With r2SCAN+U, we obtain for K2Ni(NO3)4 (Cc) a mean atomic volume of 13.9 A^3/atom.
With r2SCAN+rVV10, we obtain for C6H5NO5S (P-1) an energy above the convex hull of 213 meV/atom, a cohesive energy (E_coh) of 5.00 eV per atom and a crystal density of 1.89 g cm⁻³.
With r2SCAN+rVV10, we obtain for NbNi2S3 (P2_1/m) a plasma energy ħω_p of 1.88 eV, a vF,rms of 2.09 ×10⁵ m/s, a resistivity–mean free path product (ρλ) of 32.4 ×10⁻¹⁶ Ω m², a minimum plasma energy ħω_p of 0.90 eV, a maximum plasma frequency of 2.84 eV and a ρλ product along the best axis of 15.5 ×10⁻¹⁶ Ω m².
Calculations on Sr2Ca3Mg3 (Immm) with DFT (r2SCAN) yield a net magnetic moment μ of 0.06 μB per atom.
With r2SCAN shifted to the HSE06 gap, we obtain for Rb2XeF8 (Imm2) a photon energy at which the direct absorption coefficient reaches 1 μm⁻¹ of 4.53 eV, a computed absorption threshold measured from the band-gap energy of 0.12 eV, a photon energy at which the direct absorption coefficient reaches 10 μm⁻¹ of 4.53 eV, an absorption coefficient at 589 nm from direct transitions of 0.00 per μm and a limiting efficiency of a 0.5-micrometre-thick solar cell based on the direct absorption spectrum of 0.0 %.
Calculations on CaFe4(PO4)4 (P1) with r2SCAN+U shifted to the HSE06 gap yield a real part of the refractive index at 589 nm with the electric field 40° off the a axis of 1.65, a refractive index n at 39° from [010] (λ = 589 nm) of 1.68 and a 589 nm refractive index for polarization 44° off the c-axis of 1.69.
With DFT (r2SCAN), we obtain for CaP7 (P2_1/c) a bulk modulus of 46 GPa.
With r2SCAN + spin-orbit coupling, we obtain for Cs2ZrI4Cl2 (C2/m) a r2SCAN band gap with spin-orbit coupling of 2.16 eV.
With r2SCAN+rVV10 shifted to the HSE06 gap, we obtain for CaSc2Po4 (P2/m) a n∞ of 3.20, a high-frequency dielectric constant of 10.2, a refractive index at 589 nm of 3.97, a double refraction at long wavelengths of 0.363, an optical anisotropy Δn (589 nm) of 0.544 and a photon energy at which the direct absorption coefficient reaches 1 μm⁻¹ of 1.47 eV.
Calculations on Ca2NiZn3Ge4 (P-4m2) with DFT (r2SCAN) yield a mean imaginary part of the interband dielectric function from 800 to 2500 nm of 27.
Calculations on Ba6IrPtAg2 (R3) with DFT (r2SCAN) yield a partial DOS of Ba 5d states at EF per eV and Ba atom of 0.75, a partial DOS of Ir 5d states at EF per eV and Ir atom of 0.18, a partial DOS of Pt 5d states at EF per eV and Pt atom of 0.077 and a partial DOS of Ag 4d states at EF per eV and Ag atom of 0.019.
Calculations on ScZrRhCu (F-43m) with DFT (r2SCAN) yield an interband ε2 at 0.5 eV of 98, an interband ε2 at 0.75 eV of 62, an interband ε2 at 1 eV of 31, an interband ε2 at 1.25 eV of 15, an interband ε2 at 1.5 eV of 11 and an interband ε2 at 2 eV of 11.
Calculations on Au3HfTe4 (P-43m) with r2SCAN+rVV10 yield an ε1 at 633 nm of 12 and an imaginary dielectric function ε2(633 nm) of 2.1.
With DFT (r2SCAN), we obtain for Sr2Ni3RhSb4 (P-4m2) a minimum nickel–antimony bond distance d_min of 2.57 Å, a minimum rhodium–antimony bond distance d_min of 2.62 Å and a minimum strontium–nickel bond distance d_min of 3.38 Å.
With DFT (r2SCAN), we obtain for SrCaPd5As2 (P4/mmm) a principal EFG component Vzz at the Sr site of -3.30 ×10²¹ V/m², a quadrupole asymmetry parameter for strontium of 0.00, an abs(CQ) for Sr of 24.4 MHz, a highest ν_NQR(Sr) of 4.06 MHz, a principal EFG component Vzz at the Ca site of 0.78 ×10²¹ V/m² and a quadrupole asymmetry parameter for calcium of 0.00.
Calculations on CaIn2Ga2 (I4/mmm) with DFT (r2SCAN) yield an electron occupation of the 4p subshell per gallium atom of 2.5 and a normalized first moment of the occupied Ga 4p projected density of states about EF of -3.33 eV.